First-principles data

Q: What does HSEsol give for 1T-tin diselenide (space group P$\bar{3}$m1, #164)?
A: The calculated E$_{g}$^dir is 1.83 eV.
In the lab, it shows a smallest direct gap of 1.62 eV (CdI2 type (C6), direct transition, optical absorption).

Task: estimate the HSEsol result for Na$_{2}$ZnSn$_{2}$S$_{6}$ (space group Fdd2, #43).
Answer: calculated E$_{g}$^dir 2.84 eV
Measurements on it find a band gap of 2.71 eV (orthorhombic).